With AM05, we obtain for Cu2HfMgO4 (P-6m2, hexagonal) (remark: doubtful: it includes the strain energy of another functional's geometry) an enthalpy of formation of -1.7 eV/atom.
With PET-OMAD-S (machine-learned potential), we obtain for C4Ta2TiV (P2/m, monoclinic) an enthalpy of formation of -0.7 eV/atom.
Calculations on Hg5STe4 (R3m) with LDA yield an enthalpy of formation of -0.1 eV/atom.
With MACE-MPA-0 (machine-learned potential), we obtain for GaAlAsSb (R3m) an enthalpy of formation of -0.3 eV/atom.
With PBE+U, we obtain for CrLu3O8Pb (Cmcm, orthorhombic) an enthalpy of formation of -3.0 eV/atom.
With PET-OMAD-S (machine-learned potential), we obtain for AlIn2N4Y (Pm, monoclinic) an enthalpy of formation of -0.7 eV/atom.
Calculations on Si4TiW (F222, orthorhombic) with LDA yield an enthalpy of formation of -0.5 eV/atom.
Calculations on Al3AsIn3Sb5 (Pmm2, orthorhombic) with LDA (remark: doubtful: it includes the strain energy of another functional's geometry) yield an enthalpy of formation of -0.2 eV/atom.